* cubic Pb2RuBiO6 (#225): MACE-MPA-0 (machine-learned potential) lowest optical phonon frequency at Γ (imaginary shown as negative) -215.8 cm⁻¹
* Al2ZnSnN4 (Pm): GGA-PBEsol bulk modulus K 172 GPa
* C6H2B2Cl2O4 (P-1), at 4 GPa: DFT-LDA average electron effective mass 1.15 mₑ
* CdIn2SiO6 (R3), +3% uniaxial strain along [0001]: GW (G0W0@r2SCAN) theoretical Eg^dir 2.738 eV
* orthorhombic TaNb2VN4 (#25): r2SCAN meta-GGA cell volume per atom 10.3 Å^3/atom
* TlSe-type In0.5Ga0.5Te, +1% uniaxial strain along [100]: TM cell volume per atom 28.3 Å^3/atom
* orthorhombic Si2N2O (#36), +1.2% shear strain between [100] and [010]: TASK directionally averaged hole effective mass (harmonic mean) 2.113 mₑ
* trigonal CoNi3Cu2 (#156): GGA-PBEsol enthalpy of formation 0.01 eV/atom